Calculated properties

amorphous indium gallium zinc oxide with an atomic ratio of In:Ga:Zn = 1:1:4, Zn atom (with a share of the trapped electrons; neighbours O at 1.96 and 1.97 Å; nearest metal Zn at 2.42 Å; 1.66 Å from the defect) at an O vacancy with one H 4.2 Å away (charge -1; as H on metal; the missing O was bonded to 4 Zn; the metals nearest to the vacant site are Zn at 1.5 Å, Zn at 1.7 Å, In at 2.1 Å, Zn at 2.7 Å and Zn at 3.3 Å) | HSE06 ΔSCF on r2SCAN geometries (remark: not checked against measurements; a learned potential made the glass; it may ionize in a larger cell; metals trap two of the electrons, and in HSE06 such forms are almost never as stable as charge +1; without the cell's charged background, about 0.2 eV higher per unit of positive charge) | Zn 2p core-level shift (CLS) from the mean Zn binding energy in the pristine film -0.24 eV
amorphous indium gallium zinc oxide with an atomic ratio of In:Ga:Zn = 1:3:6, Zn atom (neighbours O at 1.92, 2.00 and 2.45 Å; H at 1.61 Å; nearest metal Zn at 2.75 Å; 1.61 Å from the defect) at an O vacancy with one H 2.5 Å away (charge -1; as H on metal; the missing O was bonded to 1 Ga and 2 Zn; the metals nearest to the vacant site are Zn at 1.3 Å, Ga at 1.7 Å, Ga at 2.8 Å, Zn at 2.9 Å and Zn at 3.4 Å) | HSE06 ΔSCF on r2SCAN geometries (remark: not checked against measurements; a learned potential made the glass; metals trap two of the electrons, and in HSE06 such forms are almost never as stable as charge +1; without the cell's charged background, about 0.2 eV higher per unit of positive charge) | Zn 2p core-level shift (CLS) from the mean Zn binding energy in the pristine film 0.38 eV
zinc-blende ZnS, Ti_Zn, charge +2, atom: Zn with 4 S at 2.30 to 2.46 Å, 3.9 Å from the defect | HSE06 ΔSCF on r2SCAN geometries (remark: such values missed their lab check, which had only other elements) | binding-energy shift of the Zn 2p photoemission peak from its position in the defect-free material 0.88 eV
amorphous In-Ga-Zn oxide (In:Ga:Zn = 2:1:2), Zn atom (neighbours O at 1.89, 2.04 and 2.08 Å; H at 1.64 Å; nearest metal In at 2.79 Å; 1.64 Å from the defect) at interstitial H (charge -1; as H on metal; nearest metals Zn at 1.6 Å, In at 2.1 Å, In at 2.6 Å, In at 3.0 Å and In at 3.4 Å) | HSE06 ΔSCF on r2SCAN geometries (remark: not checked against measurements; a learned potential made the glass; usually not the lowest form at this charge; without the cell's charged background, about 0.2 eV higher per unit of positive charge) | Zn 2p core-level shift (CLS) from the mean Zn binding energy in the pristine film -0.06 eV
a-HfO2/a-In3GaZn2O8 stack, Zn atom (bonded to 3 O at 1.89 to 2.01 Å and 1 N at 1.96 Å; bonded to the added N; 1.4 Å into the amorphous In3GaZn2O8 from the interface) at an O vacancy with added NH (charge 0; 0.1 Å into the amorphous In3GaZn2O8 from the interface) in a stack | PBEsol ΔSCF on HSE06 geometries (remark: atoms' shifts narrowly missed their lab check; one small model of the interface; a lower structure may be missing) | Zn 2p core-level shift relative to the same atom in the defect-free structure -0.18 eV | initial-state contribution to the Zn 2p core-level shift relative to the same atom without the defect 0.00 eV | final-state contribution to the Zn 2p core-level shift relative to the same atom without the defect -0.18 eV
In-Zn-O in the amorphous phase (In:Zn at. ratio 1:5), Zn atom (neighbours O at 1.95, 2.02 and 2.05 Å; H at 1.62 Å; nearest metal Zn at 3.09 Å; 1.62 Å from the defect) at two interstitial H from a split H2 (charge 0; as one H on metal and a hydroxyl; the metals nearest to either H are Zn at 1.6 Å, Zn at 2.4 Å, Zn at 2.5 Å, In at 2.6 Å and In at 2.7 Å) | r2SCAN ΔSCF (remark: not checked against measurements; a learned potential made the glass; includes a lasting rearrangement of the glass) | Zn 2p core-level shift (CLS) from the mean Zn binding energy in the pristine film 0.15 eV
Ga-Zn-O in the amorphous phase (Ga:Zn at. ratio 1:1), Zn atom (with a share of the trapped electrons; neighbours O at 1.95, 1.98 and 2.03 Å; nearest metal Zn at 2.48 Å; 2.08 Å from the defect) at an O vacancy (charge 0; the missing O was bonded to 1 Ga and 3 Zn; nearest metals Zn at 1.4 Å, Zn at 1.8 Å, Zn at 2.1 Å, Ga at 2.2 Å and Ga at 3.5 Å) | HSE06 ΔSCF on r2SCAN geometries (remark: not checked against measurements; a learned potential made the glass) | Zn 2p core-level shift (CLS) from the mean Zn binding energy in the pristine film -0.12 eV
Ga-Zn-O in the amorphous phase (Ga:Zn at. ratio 1:5), Zn atom (with a share of the trapped electrons; neighbours O at 2.01, 2.07 and 2.16 Å; nearest metal Zn at 2.44 Å; 1.72 Å from the defect) at an O vacancy (charge 0; the missing O was bonded to 4 Zn; nearest metals Zn at 1.5 Å, Zn at 1.7 Å, Zn at 2.4 Å, Zn at 2.9 Å and Zn at 3.0 Å) | LAK ΔSCF on r2SCAN geometries (remark: not checked against measurements; a learned potential made the glass; includes a lasting rearrangement of the glass) | Zn 2p core-level shift (CLS) from the mean Zn binding energy in the pristine film -0.40 eV
In-Zn-O in the amorphous phase (In:Zn at. ratio 1:3), Zn atom (neighbours O at 1.92, 2.02 and 2.03 Å; H at 1.64 Å; nearest metal Zn at 2.74 Å; 1.64 Å from the defect) at interstitial H (charge -1; as H on metal; nearest metals Zn at 1.6 Å, Zn at 1.7 Å, Zn at 2.7 Å, In at 2.9 Å and Zn at 3.2 Å) | HSE06 ΔSCF on r2SCAN geometries (remark: not checked against measurements; a learned potential made the glass; usually not the lowest form at this charge; includes a lasting rearrangement of the glass; without the cell's charged background, about 0.2 eV higher per unit of positive charge) | Zn 2p core-level shift (CLS) from the mean Zn binding energy in the pristine film 0.13 eV
amorphous indium gallium zinc oxide with an atomic ratio of In:Ga:Zn = 5:1:6, Zn atom (with a share of the trapped electrons; neighbours O at 1.98, 2.00 and 2.00 Å; nearest metal Zn at 2.58 Å; 1.64 Å from the defect) at an O vacancy (charge 0; the missing O was bonded to 4 Zn; nearest metals Zn at 1.6 Å, Zn at 1.6 Å, Zn at 1.7 Å, Zn at 2.1 Å and Ga at 3.5 Å) | r2SCAN ΔSCF (remark: not checked against measurements; a learned potential made the glass) | Zn 2p core-level shift (CLS) from the mean Zn binding energy in the pristine film 0.01 eV
amorphous indium gallium zinc oxide with an atomic ratio of In:Ga:Zn = 1:2:1, Zn atom (neighbours O at 2.03, 2.10, 2.11 and 2.13 Å; H at 1.61 Å; nearest metal Zn at 3.09 Å; 1.61 Å from the defect) at an O vacancy holding one H (charge -1; as H on metal; the missing O was bonded to 2 Ga and 1 Zn; nearest metals Ga at 1.4 Å, Ga at 2.1 Å, Zn at 2.6 Å, Ga at 2.9 Å and Ga at 3.1 Å) | LAK ΔSCF on r2SCAN geometries (remark: not checked against measurements; a learned potential made the glass; it may ionize in a larger cell; metals trap two of the electrons, and in HSE06 such forms are almost never as stable as charge +1; without the cell's charged background, about 0.2 eV higher per unit of positive charge) | Zn 2p core-level shift (CLS) from the mean Zn binding energy in the pristine film -0.45 eV
amorphous indium gallium zinc oxide with an atomic ratio of In:Ga:Zn = 3:2:1, Zn atom (neighbours O at 1.94, 2.00 and 2.09 Å; H at 1.53 Å; nearest metal Ga at 3.02 Å; 1.53 Å from the defect) at an O vacancy holding two H (charge 0; as two H on metals; the missing O was bonded to 1 In, 1 Ga and 1 Zn; nearest metals Ga at 1.8 Å, Zn at 1.9 Å, In at 2.2 Å, Ga at 3.2 Å and Ga at 3.5 Å) | HSE06 ΔSCF on r2SCAN geometries (remark: not checked against measurements; a learned potential made the glass) | Zn 2p core-level shift (CLS) from the mean Zn binding energy in the pristine film 0.11 eV